Ba2Ir [No. 164] | r2SCAN+rVV10 | energy of formation -0.08 eV per atom
Ta4Pt2C3 [No. 164], no spin | r2SCAN | energy of formation -0.63 eV per atom
La6AuTe5 [P-3m1] | r2SCAN+D4 | energy of formation -1.66 eV per atom
Ba3Ta2VO9 [No. 164] | r2SCAN | energy of formation -3.23 eV per atom
CoAl4 [No. 65] | r2SCAN | energy of formation -0.23 eV per atom [lab value: CoAl4 (γ): formation enthalpy -161 kJ/mol]
Hf2Al2PbC3 [No. 166] | r2SCAN | energy of formation -0.51 eV per atom
Ag2HgGeTe4 [Pmn21] | r2SCAN+rVV10 | energy of formation -0.09 eV per atom
CsSc6Mg6B18 [P-62m] | r2SCAN+rVV10 | energy of formation -0.54 eV per atom
ZnInAl4As5Te [No. 7] | r2SCAN | energy of formation -0.55 eV per atom
Zr7N8 [No. 42] | r2SCAN | energy of formation -1.84 eV per atom
Ca3Pb3Bi6Te16 [No. 12] | r2SCAN+rVV10 | energy of formation -0.60 eV per atom
Nb2Mo3S8Cl2 [No. 160] | HSE06+D3 | energy of formation -1.12 eV per atom
LiGeO2F [No. 12] | r2SCAN+rVV10 | energy of formation -2.34 eV per atom
Sr3PBr3 [No. 214] | r2SCAN+rVV10 | energy of formation -2.09 eV per atom
AuGaSe2 [I-42d] | r2SCAN+rVV10 | energy of formation -0.35 eV per atom
ZnHfTeO6 [No. 149] | r2SCAN | energy of formation -1.98 eV per atom
ZnSi4N4 [P21/c] | r2SCAN | energy of formation -0.74 eV per atom
Ag2CdSiTeSe3 [No. 8] | r2SCANh | energy of formation -0.42 eV per atom
LiY3SiS7 [No. 173] | r2SCAN | energy of formation -1.92 eV per atom
ordered Hf0.5Zr0.5Ni [No. 38] | r2SCAN | energy of formation -0.48 eV per atom
InWO3 [No. 221] | r2SCAN | energy of formation -1.67 eV per atom
ordered CaTe0.5S0.5 [No. 194] | r2SCAN+rVV10 | energy of formation -2.14 eV per atom
ordered Mg0.25Zn0.75Te [No. 121] | r2SCAN | energy of formation -0.68 eV per atom
Pd3Ga [No. 194] | r2SCAN | energy of formation -0.45 eV per atom
SiHSF [No. 6] | r2SCAN+rVV10 | energy of formation -1.33 eV per atom
hcp Ag [P63/mmc] | r2SCAN+rVV10 | energy of formation 0.01 eV per atom
CaB6 [No. 221], no spin | r2SCAN | energy of formation -0.48 eV per atom [lab value: CaB6 (Pm-3m): formation enthalpy -28.6 kcal/mol (298 K)]
AlGeAsO6 [No. 31] | r2SCAN+rVV10 | energy of formation -2.10 eV per atom
SrBeBiH [No. 166] | r2SCAN | energy of formation -0.55 eV per atom
Er3RhB4 [Pmmm] | r2SCAN | energy of formation -0.71 eV per atom
CsRb2Cu3(AsO4)2 [No. 166] | r2SCAN | energy of formation -1.40 eV per atom
Sc4HfN5 [I4/mmm] | r2SCAN | energy of formation -2.17 eV per atom